{"compound": "CoNb gate on HfSiO4", "method": "r²SCAN", "remark": "a learned potential made the glass; this method failed a lab check: effective work function on HfO₂", "effective work function [eV]": 4.04}
{"compound": "V gate on HfO2", "method": "r²SCAN", "remark": "a learned potential made the glass; this method failed a lab check: effective work function on HfO₂", "effective work function [eV]": 3.75}